DFT results

crystal & symmetry & case & functional & remark & result & measured \\
\hline
Zr3N2 & R-3c, #167 & - & isotropic Eliashberg theory in r2SCAN & - & superconducting critical temperature Tc (isotropic Migdal–Eliashberg, r2SCAN, with any spin–orbit coupling correction) 0.3 K & - \\
4H-silicon carbide(11-20) surface & - & - & r2SCAN meta-GGA & - & ionisation energy 5.60 eV & SiC (phase not stated): ionisation energy 6.5 eV (approximate value) \\
Pd6CuTe & Fm-3m, #225 & - & r2SCAN meta-GGA & - & average interband ε2 from 800 to 2500 nm 48.7; average C_abs/V of a small sphere in water (λ = 700–1350 nm) 4.4 μm² per μm³; average C_abs/V of a small sphere in water (λ = 400–700 nm) 15.0 μm² per μm³ & - \\
CoPdSn4 & P4/mmm & - & r2SCAN meta-GGA & - & shear modulus 36 GPa; Young's modulus 96 GPa & - \\
MgHgTe2 & I-42d, #122 & temperature: 300, mass of: Mg, mass: 200.6 & Boltzmann equation in the hybrid HSE06, with Mg's mass set to 200.6 & - & relative coherence contribution to the lattice thermal conductivity at 300 K (BTE, HSE06, mass of one element modified) 4.00 %; proportion of heat-carrying phonon scattering due to 4-phonon interactions at 300 K (Peierls-Boltzmann equation, HSE06 hybrid functional, one element assigned a different mass) 35.0 %; 50% heat accumulation mean free path Λ50 at 300 K from the Boltzmann transport equation (HSE06, mass substitution on one element) 93.2 nm; HSE06 phonon BTE thermal conductivity in the a direction at 300 K with a modified mass for one atomic species 1.93 W m⁻¹ K⁻¹; HSE06 phonon thermal conductivity in the b direction at 300 K from Boltzmann transport theory with one element's mass artificially altered 1.93 W m⁻¹ K⁻¹; κph parallel to c at 300 K from the Peierls–Boltzmann equation at the HSE06 level, with one element assigned a different mass 1.92 W m⁻¹ K⁻¹ & - \\
Ta6W3Re & P21/m, #11 & - & r2SCAN meta-GGA & - & total magnetic moment per atom 0.00 Bohr magnetons per atom & - \\
MgZnSeS & P3m1, #156 & - & r2SCAN meta-GGA & - & shear modulus 23 GPa; Young's modulus 62 GPa & - \\
In2Sn3Bi2 & Pnnm, #58 & - & r2SCAN+rVV10 & - & spin polarization P of the electric current (P < 0 for minority spin) 0.00 %; rms Fermi velocity 7.83 10⁵ m/s; lowest plasma frequency ωp along any direction 4.03 eV; ρ0λ 15.9 10⁻¹⁶ Ω m²; resistivity–mean free path product along the most favorable axis 11.2 10⁻¹⁶ Ω m²; (ρλ)_max (worst axis) 23.0 10⁻¹⁶ Ω m² & - \\
Zr3SnO8 & P2 & - & G0W0 from r2SCAN (with r2SCAN's spin-orbit coupling added) & - & calculated lowest direct G₀W₀ quasiparticle gap including SOC 5.81 eV; calculated offset of the smallest direct gap above the band gap in G0W0 with SOC 0.13 eV & - \\
DyNiAl(21-30) surface & P-62m, #189 & spin-restricted & r2SCAN meta-GGA & - & surface energy γ 1.55 J m⁻² & - \\
langasite-type Sr3Fe3SbSi2O14(10-10) surface & - & - & r2SCAN+U+rVV10 & - & surface energy γ 1.15 J m⁻² & - \\
CuHgMn2O6 & C2/m, #12 & temperature: 300 & Boltzmann equation in the hybrid HSE06 & without scattering by spins & average lattice thermal conductivity at 300 K from the Boltzmann transport equation (HSE06) 26.73 W m⁻¹ K⁻¹; smallest principal value of the HSE06 BTE lattice thermal conductivity tensor at 300 K 7.78 W m⁻¹ K⁻¹; κph anisotropy ratio (max/min, 300 K, HSE06-BTE) 6.17 & - \\
K4Hf5O12(10-11) surface & P-3m1, #164 & - & r2SCAN meta-GGA & - & surface energy γ 1.00 J m⁻² & - \\
Zr3Si2 & P4/mbm & - & G0W0 from r2SCAN & - & G0W0 band narrowing at the Fermi level (r2SCAN starting point) 3 %; width of the occupied bands in r²SCAN-based single-shot GW 5.21 eV; G0W0 quasiparticle weight at the Fermi level (r2SCAN starting point) 0.71 & - \\
W3Mo & Fm-3m, #225 & - & r2SCAN meta-GGA & - & shear modulus 149 GPa; Young's modulus 386 GPa & - \\
MgZr3Zn4 & I4/mmm & (116) surface & r2SCAN meta-GGA & - & surface energy γ 1.71 J m⁻² & - \\